First-principles data

P4/nmm ZrSiSe(001) on Pmn21 Cu2ZnSiS4(010); r2SCAN+rVV10 (remark: this method failed a lab check: work of separation); work of separation per unit area: 0.33 J m-2
As_Si substitutional impurity at the NiSi2(111)∥Si(111) interface, type-B orientation, 1.95×10¹⁴ per cm²; r²SCAN (remark: an idealized interface; this method failed its lab check); Schottky barrier height for electrons: 0.10 eV; hole Schottky barrier height: 0.68 eV
PtCoO2(0001)/Ba3GeO(010) interface; r2SCAN+rVV10 with HSE06 band edges (remark: this method failed a lab check: a barrier's change between two metals on one substrate); Schottky barrier height for electrons: 0.98 eV; Schottky barrier height for holes: -0.40 eV
NaMgAs(001)/PbSe(100) stack; r2SCAN+rVV10 with HSE06 band edges; VBM of the film relative to the substrate: -0.34 eV